Crystal; Case; Functional; Remark; Migration barrier in the easiest direction minus the bulk's, plus the segregation energy [eV]
diffusion of the Si self-interstitial along the coincidence interface of tetragonal MoSi2(110) with Ti-terminated TiN(111); matched at 4:9 surface cells, rotated by 0.1°, TiN strained by 0.9% and 0.6%; RPBE; "the same calculation in r2SCAN missed its lab check; an idealized interface; may depend on the cell's width"; -0.97
diffusion of the Al self-interstitial along the Σ3 (112)[1-10] symmetric tilt grain boundary in CsCl-type RuAl; -; RPBE; "not checked against measurements; the defect's lowest form includes an antisite, and might come apart; a path might leave an antisite behind"; -0.98